r²SCAN gives a neutral Ca-on-Au antisite in CaMg2Au2 (space group P4/mmm) (30-atom cell) a N(E) within ~0.4 eV of EF of 0.465 states/eV per atom. GGA-PBEsol gives Ti substituting for Ta in Ta2VRh (space group P42/mmc) (1 in 16) a N(E) within ~0.4 eV of EF of 0.852 states/eV per atom. HSE predicts that a Se-on-O substitution in anti-ThCr2Si2-type La2BiO2 (1/10 substitution) has a N(E) within ~0.4 eV of EF of 0.155 states/eV per atom. SCAN+rVV10 predicts that a Cd-on-Ga substitution (next to 6 Co and 2 Fe) in monoclinic FeCo5Ga6 (space group C2/m) (1/12 substitution) has a N(E) within ~0.4 eV of EF of 0.388 states/eV per atom. HSE gives a K-on-Sr substitution (16-fold site) in monoclinic Sr3Ag11 (space group C2/m) (1/6 substitution) a N(E) within ~0.4 eV of EF of 0.292 states/eV per atom. LDA predicts that a Ni-on-Cu substitution in tetragonal Sr2Cu (space group I4/mcm) (1/8 substitution) has a N(E) within ~0.4 eV of EF of 0.795 states/eV per atom. GGA-PBEsol gives Cu substituting for Ni in Y2NiZn (space group Fm-3m) (1 in 8) a N(E) within ~0.4 eV of EF of 0.726 states/eV per atom. rVV10 predicts that a F-on-S substitution (next to 3 Ta) in trigonal HfTaS2Te2 (space group P3m1) (1/8 substitution) (remark: doubtful: a reported test of magnetic order or of stability may not show what is said of it) has a N(E) within ~0.4 eV of EF of 0.430 states/eV per atom.